First-principles data

Within r2SCAN, perovskite sodium metaantimonate is found to have a theoretical density of 5.67 g cm⁻³, an energy above the convex hull of competing phases of 49 meV/atom and a cohesive energy per atom of 4.17 eV atom⁻¹. As measured, NaSbO3 (brizziite, R-3) has a density of 4.95 g/cm³ (calculated from X-ray cell).
Within r2SCAN, tetragonal Rb<sub>2</sub>AuTl (I4/mmm, #139) is found to have a theoretical density of 6.16 g cm⁻³, an energy above the convex hull of competing phases of 230 meV/atom, a cohesive energy per atom of 1.77 eV atom⁻¹ and an electronic DOS g(E<sub>F</sub>) of 0.61 per eV per atom.
Within r2SCAN, orthorhombic Y<sub>5</sub>In<sub>2</sub>As (Ama2, #40) is found to have a theoretical density of 5.61 g cm⁻³, an energy above the convex hull of competing phases of 42 meV/atom, a cohesive energy per atom of 4.32 eV atom⁻¹ and an electronic DOS g(E<sub>F</sub>) of 0.47 per eV per atom.
Within r2SCAN, monoclinic Ba<sub>2</sub>PbBrCl<sub>5</sub> (Cm, #8) is found to have a theoretical density of 4.18 g cm⁻³, an energy above the convex hull of competing phases of 26 meV/atom and a cohesive energy per atom of 3.99 eV atom⁻¹.
tetragonal NaCu<sub>2</sub>S<sub>2</sub> (P4mm, #99) was studied in r2SCAN, where its theoretical density equals 3.73 g cm⁻³ and its electronic DOS g(E<sub>F</sub>) equals 0.42 per eV per atom.
tetragonal ZrNbTc (I4mm, #107) was studied in r2SCAN, where its theoretical density equals 8.70 g cm⁻³, its energy above the convex hull of competing phases equals 9 meV/atom, its cohesive energy per atom equals 6.43 eV atom⁻¹ and its electronic DOS g(E<sub>F</sub>) equals 0.71 per eV per atom.
Within r2SCAN+rVV10, CrSb2S4Br (C2/m) is found to have a theoretical density of 4.58 g cm⁻³, an energy above the convex hull of competing phases of 30 meV/atom and a cohesive energy per atom of 3.50 eV atom⁻¹.
cubic PdSnSe (P2<sub>1</sub>3, #198) was studied in r2SCAN+rVV10, where its theoretical density equals 8.07 g cm⁻³, its cohesive energy per atom equals 4.07 eV atom⁻¹ and its electronic DOS g(E<sub>F</sub>) equals 0.115 per eV per atom.
Within r2SCAN, K2WO4 (C2/m) is found to have a theoretical density of 4.23 g cm⁻³ and a cohesive energy per atom of 5.38 eV atom⁻¹. In the lab, it shows a density of 4.208 g/cm³ (monoclinic).
cubic Ti<sub>6</sub>PtTe (Pm-3, #200) was studied in r2SCAN, where its theoretical density equals 7.63 g cm⁻³, its energy above the convex hull of competing phases equals 15 meV/atom, its cohesive energy per atom equals 5.05 eV atom⁻¹ and its electronic DOS g(E<sub>F</sub>) equals 0.67 per eV per atom.
rhombohedral Ti<sub>2</sub>ZnC (R-3m, #166) was studied in PBEsol, where its theoretical density equals 5.43 g cm⁻³ and its electronic DOS g(E<sub>F</sub>) equals 0.51 per eV per atom.
palmierite-type strontium orthovanadate was studied in r2SCAN, where its theoretical density equals 4.48 g cm⁻³, its energy above the convex hull of competing phases equals -101 meV/atom and its cohesive energy per atom equals 6.01 eV atom⁻¹.
Within r2SCAN+rVV10, orthorhombic BaCuF<sub>4</sub> (Cmc2<sub>1</sub>, #36) is found to have a theoretical density of 5.45 g cm⁻³, an energy above the convex hull of competing phases of 0 meV/atom and a cohesive energy per atom of 4.73 eV atom⁻¹.
Within r2SCAN, orthorhombic LiMoBeB<sub>3</sub> (Pmm2, #25) is found to have a theoretical density of 4.44 g cm⁻³, a cohesive energy per atom of 5.07 eV atom⁻¹ and an electronic DOS g(E<sub>F</sub>) of 0.282 per eV per atom.
Within PBE, orthorhombic HfTaPt<sub>6</sub> (Pmm2, #25) is found to have a theoretical density of 19.58 g cm⁻³, an energy above the convex hull of competing phases of 43 meV/atom, a cohesive energy per atom of 6.82 eV atom⁻¹ and an electronic DOS g(E<sub>F</sub>) of 0.54 per eV per atom.
Li2PdAg2 (I4/mmm) was studied in r2SCAN, where its theoretical density equals 7.58 g cm⁻³, its energy above the convex hull of competing phases equals 21 meV/atom, its cohesive energy per atom equals 2.83 eV atom⁻¹ and its electronic DOS g(E<sub>F</sub>) equals 0.23 per eV per atom.
RbTl2(IO3)2I (Cm) was studied in r2SCAN, where its theoretical density equals 5.78 g cm⁻³, its energy above the convex hull of competing phases equals 20 meV/atom and its cohesive energy per atom equals 2.90 eV atom⁻¹.
orthorhombic Y<sub>3</sub>GaO<sub>6</sub> (Cmc2<sub>1</sub>, #36) was studied in r2SCAN, where its theoretical density equals 5.42 g cm⁻³, its energy above the convex hull of competing phases equals 1 meV/atom and its cohesive energy per atom equals 6.67 eV atom⁻¹.
Within r2SCAN, orthorhombic Sr<sub>2</sub>MgCd<sub>2</sub> (Immm, #71) is found to have a theoretical density of 4.35 g cm⁻³ and a cohesive energy per atom of 1.76 eV atom⁻¹.
monoclinic NbP<sub>5</sub>O<sub>15</sub> (C2, #5) was studied in r2SCAN, where its theoretical density equals 2.78 g cm⁻³, its energy above the convex hull of competing phases equals 48 meV/atom and its cohesive energy per atom equals 5.41 eV atom⁻¹.
Within r2SCAN+rVV10, Na2WO4 (C2/c) is found to have a theoretical density of 5.68 g cm⁻³, an energy above the convex hull of competing phases of 55 meV/atom and a cohesive energy per atom of 5.45 eV atom⁻¹.
hexagonal LiC<sub>3</sub> (P6/mmm, #191) was studied in r2SCAN, where its theoretical density equals 2.41 g cm⁻³, its energy above the convex hull of competing phases equals 84 meV/atom, its cohesive energy per atom equals 6.06 eV atom⁻¹ and its electronic DOS g(E<sub>F</sub>) equals 0.11 per eV per atom.
tetragonal LaPt<sub>2</sub>Si<sub>2</sub> (P4/nmm, #129) was studied in r2SCAN, where its theoretical density equals 10.62 g cm⁻³, its energy above the convex hull of competing phases equals -83 meV/atom, its cohesive energy per atom equals 6.11 eV atom⁻¹ and its electronic DOS g(E<sub>F</sub>) equals 0.49 per eV per atom.
Within r2SCAN, Ru2TaSi (Fm-3m) is found to have a theoretical density of 11.99 g cm⁻³.